Computed values

| crystal | symmetry | case | method | remark | conduction-band effective mass [m_0] | experimental value |
|---|---|---|---|---|---|---|
| 3C-SiC | F-43m | -1% uniaxial strain along [001] | LDA | doubtful: the result may have an error that comes from the set-up or the analysis | 0.30 | unstrained SiC (zincblende, F-43m): electron mass = 0.31 m_e |
| ZrTiNi2Sn2 | P-4m2 | - | PBEsol | - | 0.62 | - |
| tetragonal Al$_2$GaSb$_3$ | I$\bar{4}$m2, #119 | - | RPBE | - | 0.08 | - |
| zinc-blende ZnTe | - | biaxial ε$_∥$ = -1.5%, (110) plane | RPBE | - | 0.11 | unstrained ZnTe (cubic, F-43m): electron mass = 0.122 m_e |
| smithsonite (zinc(II) carbonate) | - | - | r2SCAN | - | 0.70 | - |
| rhombohedral ZrSiC$_2$ | R3m, #160 | uniaxial [0001] strain of +2.25%, laterally clamped | mBJ | - | 0.54 | - |
| Ca2ZnN2 | I4/mmm | -0.8% biaxial strain in the (001) plane | PBEsol | - | 1.22 | - |
| trigonal CdBeSSe | P3m1, #156 | biaxial ε$_∥$ = -1.5%, (0001) plane | PBEsol | - | 0.14 | - |